Calculated properties

HSE06 on r²SCAN geometries gives a Ga atom (bonded to 5 O; 3.74 Å from the defect) at interstitial H (charge -1; as H on metal; nearest metals Ga at 1.6 Å, Ga at 2.3 Å, Ga at 3.0 Å, Ga at 3.1 Å and Ga at 3.2 Å) in amorphous Ga2O3 (remark: such values missed their lab check; a learned potential made the glass; usually not the lowest form at this charge) a nuclear quadrupole coupling constant C_Q of ⁷¹Ga of -16.1 MHz.
DFT-r2SCAN gives a Ga atom (with a share of the trapped electrons; neighbours O at 1.88, 1.91 and 1.92 Å; nearest metal In at 2.65 Å; 3.42 Å from the defect) at interstitial H (charge -1; as a hydroxyl; nearest metals In at 2.4 Å, Ga at 2.4 Å, In at 2.6 Å, In at 2.6 Å and In at 3.1 Å) in amorphous indium-gallium oxide (2:1 In:Ga) (remark: such values missed their lab check; a learned potential made the glass; metals trap two of the electrons, and in HSE06 such forms are almost never as stable as charge +1; includes a lasting rearrangement of the glass) a nuclear quadrupole coupling constant C_Q of ⁷¹Ga of -17.0 MHz and an asymmetry η_Q of the quadrupole coupling tensor of 0.15.